compound, symmetry, functional, direct-transition absorption onset at α = 1 × 10⁴ cm⁻¹ [eV], calculated E_onset − E_g [eV], direct-transition absorption onset at α = 10 × 10⁴ cm⁻¹ [eV], 589 nm absorption coefficient due to k-conserving transitions [per μm], maximum theoretical PV efficiency for a 0.5-micrometer-thick absorber (direct absorption only) [%]
GaBeNaCl4, "P21/m, #11", r²SCAN shifted to the HSE06 gap, 5.40, 0.26, 5.49, 0.00, 0.0
NaCs2Cl3, "Cmcm, #63", r²SCAN+rVV10 shifted to the HSE06 gap, 6.41, 0.18, 7.17, 0.00, 0.0
Al2GaInBr8, "P-3m1, #164", r²SCAN+rVV10 shifted to the HSE06 gap, 3.94, 0.33, 4.78, 0.00, 0.1
C11H16O8, "P21, #4", r²SCAN+rVV10 shifted to the HSE06 gap, 4.86, 0.65, 5.63, 0.00, 0.0
Ac2H4Te, "R-3m, #166", r²SCAN shifted to the HSE06 gap, 3.42, 0.33, 3.49, 0.00, 1.4
YbBPO5, "P3221, #154", r²SCAN shifted to the HSE06 gap, 4.84, 1.47, 5.23, 0.00, 0.2
Ti2FeKO6, "C2/c, #15", r²SCAN+U shifted to the HSE06 gap, 4.27, 0.07, 4.47, 0.00, 0.0
Rb2CoF4, I4/mmm, r²SCAN+U shifted to the HSE06 gap, 6.39, 1.31, 7.13, 0.00, 0.0
Mo3KFr2F12, "R-3m, #166", r²SCAN+U shifted to the HSE06 gap, 4.47, 1.20, 7.46, 0.00, 0.0
PaThSi2O8, "I-4m2, #119", r²SCAN shifted to the HSE06 gap, 3.69, 0.66, 7.40, 0.00, 0.7
KUOS2, P21/m, r²SCAN+rVV10 shifted to the HSE06 gap, 3.13, 0.12, 4.46, 0.00, 1.7
RbSrBeBr5, C2/c, r²SCAN+rVV10 shifted to the HSE06 gap, 5.85, 0.14, 6.51, 0.00, 0.0